Calculated properties

With CCSD(T)//ωB97X-D3(BJ), we obtain for gaseous BF3(py) (name: trifluoro(pyridine)boron) (remark: not checked against measurements) a vertical ionization energy of 11.04 eV, an adiabatic ionization energy (the cation is in loosely held pieces) of 10.04 eV, a vertical electron affinity of 0.46 eV, an adiabatic electron affinity of 0.91 eV and an anion vertical detachment energy of 1.15 eV.
Calculations on a Ga atom (neighbours O at 1.82, 1.84 and 1.88 Å; H at 1.56 Å; nearest metal Ga at 2.98 Å; 1.56 Å from the defect) at an O vacancy holding one H (charge -1; as H on metal; the missing O was bonded to 2 In and 1 Ga; nearest metals Ga at 1.9 Å, In at 2.3 Å, In at 2.5 Å, In at 3.6 Å and Ga at 3.7 Å) in a-In-Ga-O (cation ratio In:Ga = 1:1) with r2SCAN (remark: such values missed their lab check; a learned potential made the glass; it may ionize in a larger cell; metals trap two of the electrons, and in HSE06 such forms are almost never as stable as charge +1) yield a quadrupole coupling C_Q of ⁷¹Ga of -21.6 MHz and a field-gradient asymmetry η of 0.69.
Calculations on interstitial W in zinc-blende GaAs [F-43m] (net spin 2 μB at charge +2 and 1 μB at charge +1) with HISS (remark: such barriers missed their lab check, and real ones can be far lower) yield a Marcus capture barrier (electron capture at charge +2) of 1.02 eV and a Marcus capture barrier (hole capture at charge +1) of 0.30 eV.
Calculations on the reaction O-H* + O-AlCl2* → (O)2AlCl* + HCl (later ligand exchange; following O-H* + AlCl3 → O-AlCl2* + HCl; the grafted Al is bonded to one O and two OH of the surface) on amorphous Ta2O5 with 4.7 OH per nm² (1.27 nm² cell) with ωB97M-V//r2SCAN+rVV10 (remark: r2SCAN+rVV10 missed its lab check on barriers; one patch of a glass that a learned potential made) yield an activation barrier of 1.18 eV, a reverse barrier (from the adsorbed products) of 0.04 eV and an overall barrier (largest rise from any state to a later one, desorption included) of 1.43 eV.